When a substitutional calcium impurity at the strontium site in SrAuSi (space group P-3m1, no. 164) (1 in 18) is calculated with r2SCAN meta-GGA, the substitution energy is 0.09 eV.

We ran optB88-vdW on a substitutional antimony impurity in body-centered cubic niobium metal (1 in 54) (remark: doubtful: it includes the strain energy of another functional's geometry) and found that its substitution energy is -0.59 eV.

We ran GGA-PBEsol on a substitutional scandium impurity at the titanium site in Ti3Ir2Sn3 (space group P-62m, no. 189) (1 in 9) and found that its substitution energy is -0.44 eV.

We ran TM on Bi substituting for Sb in HfPdSb (space group Pnma) (1 in 8) (remark: doubtful: it includes the strain energy of another functional's geometry) and found that its substitution energy is 1.16 eV.